Within r2SCAN+rVV10, Cs2OsO2Cl4 (space group I4/mmm) is found to have an electron effective mass of 11.00 electron masses. Cu3RhF9 (space group Cc, no. 9) was studied in r2SCAN meta-GGA, where its electron effective mass equals 39.00 electron masses. PtC10N2H8Cl2F2 (space group P-1, no. 2) was studied in r2SCAN+rVV10, where its electron effective mass equals 3.10 electron masses. Within r2SCAN meta-GGA, PrMo2SbO9 (space group C2/c) is found to have an electron effective mass of 3.50 electron masses. Bi2NiZrO6 (space group P21/c) was studied in r2SCAN+U, where its electron effective mass equals 0.98 electron masses. Within r2SCAN meta-GGA, CaSeO3 (space group P2_1/c, no. 14) is found to have an electron effective mass of 1.50 electron masses. Within r2SCAN+U+rVV10, TlAgFe2Cl8 (space group R-3) is found to have an electron effective mass of 18.00 electron masses. PbO2 (space group I4_1/amd, no. 141) was studied in r2SCAN meta-GGA, where its electron effective mass equals 0.21 electron masses. Within r2SCAN meta-GGA, NdN (space group Fm-3m, no. 225) is found to have an electron effective mass of 0.11 electron masses. Within r2SCAN meta-GGA, La2MgGeO6 (space group R-3, no. 148) is found to have an electron effective mass of 2.00 electron masses. K2Pt(NO2)4Cl2 (space group P2_1/c, no. 14) was studied in r2SCAN meta-GGA, where its electron effective mass equals 2.40 electron masses. CsK2Sn2Br7 (space group Imm2, no. 44) was studied in r2SCAN+rVV10, where its electron effective mass equals 0.35 electron masses. P2TeO6F2 (space group P-3, no. 147) was studied in r2SCAN+rVV10, where its electron effective mass equals 2.50 electron masses. Within r2SCAN+rVV10, Ba2AsAt (space group R-3m, no. 166) is found to have an electron effective mass of 0.45 electron masses. Rb2Ga2O(BO3)2 (space group P2_1/c, no. 14) was studied in r2SCAN meta-GGA, where its electron effective mass equals 0.49 electron masses. Within r2SCAN+rVV10, SrIBr (space group C2/m, no. 12) is found to have an electron effective mass of 0.73 electron masses. AgCoPO4 (space group I-4, no. 82) was studied in r2SCAN+U, where its electron effective mass equals 0.50 electron masses. Ca2CoPoO6 (space group P21/c) was studied in r2SCAN+U, where its electron effective mass equals 0.75 electron masses. Within r2SCAN meta-GGA, Mo2O3(PO4)2 (space group Pnma) is found to have an electron effective mass of 3.00 electron masses. BaCa2P2 (space group P-3m1) was studied in r2SCAN+rVV10, where its electron effective mass equals 0.62 electron masses. C12H17BO4S (space group P-1) was studied in r2SCAN+rVV10, where its electron effective mass equals 30.00 electron masses. Na2Zn3(SeO3)4 (space group C2/c, no. 15) was studied in r2SCAN meta-GGA, where its electron effective mass equals 2.90 electron masses. Na4P4O8N4H4·2H2O (space group C2/c, no. 15) was studied in r2SCAN meta-GGA, where its electron effective mass equals 0.53 electron masses. FeSn2F6 (space group P-1, no. 2) was studied in r2SCAN+U+rVV10, where its electron effective mass equals 1.10 electron masses. Li3MnO4 (space group Pmn2_1, no. 31) was studied in r2SCAN+U, where its electron effective mass equals 3.40 electron masses. Within r2SCAN+U+rVV10, MnAl2I4Br4 (space group C2/m, no. 12) is found to have an electron effective mass of 1.20 electron masses. Rb2(OH)I (space group P21/m) was studied in r2SCAN+rVV10, where its electron effective mass equals 0.38 electron masses. Sr2Fe3O3S2 (space group Pbam) was studied in r2SCAN meta-GGA, where its electron effective mass equals 22.00 electron masses. Sr2CrO4Cl (space group Pbcm, no. 57) was studied in r2SCAN+U, where its electron effective mass equals 4.60 electron masses. Within r2SCAN+U+rVV10, MnBr2 (space group P-3m1) is found to have an electron effective mass of 1.60 electron masses. Ti3Br7Cl (space group Cm, no. 8) was studied in r2SCAN+U+rVV10, where its electron effective mass equals 3.90 electron masses. skippenite (Bi2TeSe2) (space group R-3m) was studied in HSE06 + spin-orbit coupling, where its electron effective mass equals 0.09 electron masses.